Compound; Symmetry; Functional; Volume [Å³ per atom]
rhombohedral Ir3Pt intermetallic; R-3m; DFT-PBEsol; 14.3